r2SCAN predicts that NiAl3SiN5 (P-42m) has a net spin moment of 0.00 Bohr magnetons per atom. r²SCAN+rVV10 gives LaBiSnS5 (P2/m) a net spin moment of 0.00 Bohr magnetons per atom. r2SCAN gives CoBe2 (P6/mmm) a net spin moment of 0.00 Bohr magnetons per atom. PBEsol gives CaCeBiAuO6 (P2/m) a net spin moment of 0.00 Bohr magnetons per atom.